First-principles data

Crystal; System; Functional; Remark; Result
rutile GeO2 (P42/mnm) with Ce/(Ce+Ge) = 4.17% (1.5×10²¹ cm⁻³); q = 0 dopants in a periodic supercell, undoped-host r2SCAN lattice parameters, site symmetry D2h, scalar-relativistic; r²SCAN; "not checked against measurements; another form is close in energy, and other methods may prefer it"; host-band free-carrier count per dopant 0.00
the aqueous oxidation of the Ge-Si bond of GeH3-SiH3 (a cluster model of SiGe) by H2O2 with F⁻; 3 further explicit waters, etchant at 1 mol/L, its parts already together, multistep oxidation; ωB97M-V/SMD//B3LYP-D4; this method missed its lab check; "reactant-complex free energy at 25 °C, referenced to the free reactants 24.5 kJ mol⁻¹; Gibbs energy of activation Δ‡G for TS1 measured from the isolated reactants (formation of the Si-F bond, 25 °C) 48.6 kJ mol⁻¹; free energy at 25 °C of the 1st intermediate, before bond scission, taking the separated reactants as zero 40.6 kJ mol⁻¹; second-intermediate free energy ΔG measured from the separate reactants at 25 °C (bond ruptured, nothing bound in its place) 50.9 kJ mol⁻¹; Gibbs energy of the third intermediate relative to the separated reactants, with the bond broken and nothing in its place, 25 °C 48.3 kJ mol⁻¹; Gibbs energy of the fourth transition state relative to the separated reactants (Ge-O forms and O-O breaks, 25 °C) 96.5 kJ/mol"